First-principles data

compound	system	theory	remark	result
polar orthorhombic (Pca2_1) ZrO₂, Ce on 6.25% of cation sites, dopants filling adjacent cation planes in turn, planes normal to the polar phase's c axis	polar–spacer layer exchange pathway, uniform ferroelectric switching in a Zr₃₀Ce₂O₆₄ supercell at zero stress	PBEsol	the same calculation in r2SCAN+rVV10 missed its lab check; real films switch at far lower fields	intrinsic coercive field from the maximum slope of the switching path, forward 8.0 MV/cm; homogeneous-switching coercive field from the path's steepest slope, backward 8.5 MV/cm
rutile TiO₂ with 1 Ti replaced by Zn and 1 oxygen vacancy in a supercell of 16 formula units	minimum-energy arrangement among those tried, cell and ions relaxed to zero stress, Cm, a ≤ b along the undistorted rutile axes, single-domain state, fixed cell, 0 K	r2SCAN+rVV10 with PBEsol's Born charges and ε∞	this method missed its lab check; the cell is polar, so this may be a frozen ferroelectric's response; undoped rutile TiO2 comes out much too soft	average total (electronic + ionic) dielectric constant 254; ε_a(0) 206; static κ along the b axis 206; static permittivity parallel to the c axis 350
gas-phase reaction ZrH(NMe2)3 → Zr(NMe2)3 + H	-	a collision-limit estimate on CCSD(T)//PBE0-D3(BJ)	not checked against measurements	maximum possible log10 k∞ at 200 °C, k∞ in s⁻¹ -19.2; maximum possible log10 k∞ at 300 °C, k∞ in s⁻¹ -13.0; maximum possible log10 k∞ at 400 °C, k∞ in s⁻¹ -8.6
pair of neutral S and Ga atoms in vacuum	most stable electronic state found, E = 0 for the dissociated atoms	scalar-relativistic PBE0	not checked against measurements	interaction energy ΔE_int at 0.2 Å 9365.7 eV; interaction energy ΔE_int at 0.25 Å 5835.1 eV; interaction energy ΔE_int at 0.3 Å 3771.9 eV; interaction energy ΔE_int at 0.35 Å 2537.6 eV; interaction energy ΔE_int at 0.4 Å 1780.5 eV; interaction energy ΔE_int at 0.45 Å 1298.1 eV
CH₂CNH on the (111) surface of copper	-	detailed balance with unit sticking on r2SCAN+rVV10//rev-vdW-DF2	the same calculation in rev-vdW-DF2 missed its lab check on binding energies	log10 of the rate constant for desorption in s⁻¹ at 200 °C 5.9; log10 of the rate constant for desorption in s⁻¹ at 300 °C 8.0; log10 of the rate constant for desorption in s⁻¹ at 400 °C 9.4
atomic O adsorbed on bare Si0.5Ge0.5(100), with buckled dimers (p(2×2))	coverage 0.82 per nm²	r2SCAN+rVV10	this method missed its lab check; one random arrangement of the alloy; a bond of the surface opens	adsorption energy (negative if bound) -6.67 eV; adsorption energy with respect to 1/2 O₂(g) -3.83 eV
fluorinated bixbyite In2O3(111), with 10.1 F per nm²	band of the In-F stretch of F bonded to two In (4 modes per cell), 1.8 nm² surface cell	PBEsol	one of several forms of this termination	average length of the stretching bonds 2.089 angstrom
amorphous In-Zn-O with In:Zn = 2:1	O atom (of those within 4 Å) whose 1s level changes most at an O vacancy holding one H (charge -1; with two electrons trapped on metals)	r2SCAN	such values missed their lab check; a learned potential made the glass; most sites may ionize in a larger cell; some sites aren't minima in HSE06; most sites include a lasting rearrangement of the glass; most sites are probably less stable than at charge +1	mean absolute ¹⁷O NQCC (C_Q) of 4 oxygen sites 3.73 MHz; minimum magnitude of the ¹⁷O quadrupolar coupling constant C_Q over 4 sites 2.78 MHz; highest absolute value of C_Q(¹⁷O) across 4 sites 5.22 MHz; standard deviation (1σ) of the magnitude of the ¹⁷O quadrupolar coupling constant C_Q over 4 sites 1.08 MHz
Si-O hydrolysis step in acidic wet etching of SiO₂ (modeled by the Si(OH)₃-OSi(OH)F₂ cluster) with aqueous H₃O⁺	1 M etchant, 3 more waters treated explicitly, associative channel	PBE0-D3(BJ)/SMD//B3LYP-D4	this method missed its lab check; probably too high, as the hydronium must stay beside the bond	largest free energy barrier at 25 °C measured from the reactants or any preceding minimum 87.6 kJ/mol; base-10 logarithm of the per-bond Eyring rate in s⁻¹ at 25 °C and an etchant concentration of 1 mol L⁻¹ -2.6
W_Se–V_Se complex with the vacancy across the layer in free-standing monolayer 2H-WSe₂	-	HSE06	such values missed their lab check	acceptor level (0/-) above E_v 1.64 eV; acceptor level (0/-) below E_c 0.44 eV; vacuum-referenced (0/-1) charge transition level -3.84 eV
one K atom on free-standing monolayer 1T-PtSe2 with one Se vacancy in the upper face	where it lands from above	r2SCAN+rVV10	this method missed its lab check	height above the mid-plane of the sheet 2.70 angstrom
Sc-Nb co-doped m-Hf₀.₅Zr₀.₅O₂ (P21/c), 12.5 cat% Sc and 12.5 cat% Nb	fully relaxed Hf₁₂Zr₁₂Sc₄Nb₄O₆₄ supercell, one special quasi-random structure	r2SCAN+rVV10	-	average effective coordination number of Sc 6.4; mean bond length around Sc 2.140 angstrom; average effective coordination number of Hf 6.7; mean bond length around Hf 2.125 angstrom; average effective coordination number of Zr 6.7; mean bond length around Zr 2.134 angstrom
the gas-phase dissociative ionization e⁻ + SnCl3(OEt) → SnCl2(OEt)⁺ + Cl + 2 e⁻	-	r2SCAN-D4//ωB97X-D3(BJ)	not checked against measurements	reaction threshold energy from thermochemistry at 0 K 11.76 eV
SiO2 on Si(001) (model 2)	Si dangling bond (backed by three Si, a model of the Pb1 centre) near the interface, 1.1 Å into the Si from interface 2, total charge -1, reaction: Si-H + H in a bond of the channel → bare Si + H2	r2SCAN	one path at one site in one model; the bonds that change differ from those named; the same calculation in HSE06 missed its lab check	forward activation energy 0.62 eV; E_TS − E_FS 0.66 eV; reaction energy ΔE_r (E_FS − E_IS) -0.04 eV
pseudomorphic Ti on bare MgO(100)	1 monolayer	r2SCAN+rVV10	-	work function Φ 3.93 eV; nearest-neighbor distance from the first layer to substrate O 2.15 angstrom; absolute value of the Hirshfeld-projected spin moment per atom, top layer 1.91 Bohr magnetons; d-band center of the top layer relative to the Fermi level 1.05 eV
zb-AlN:Ca,Ta with Ca on 33.3% and Ta on 16.7% of cation sites	fully relaxed Al₂₄Ca₁₆Ta₈N₄₈ supercell, one special quasi-random structure	LDA	not checked against measurements	unit-cell parameter a 4.680 angstrom